Computed values

compound  space group  method  result
Ca<sub>2</sub>NdTaO<sub>6</sub>  P2<sub>1</sub>, No. 4  HSE  density 6.20 g/cm³; energy above competing phases -18 meV/atom
HfIr<sub>2</sub>Zn  Fm-3m, No. 225  r²SCAN  bulk modulus 231 GPa